First-principles data

| Formula | Space group | Case | Theory | Theoretical bandgap energy [eV] |
|---|---|---|---|---|
| Hg2Ga2Se3Te | No. 156 | lattice fixed to that of In2Ga2Se3Te | DFT (LDA) | 0.00 |
| YSc4AlN6 | No. 8 | - | DFT-HSE06 | 1.25 |
| GaTaC2 | No. 186 | - | DFT-r2SCAN | 0.70 |
| Pb3Zr2TiO9 | No. 38 | at 6 GPa | PBE0 | 4.66 |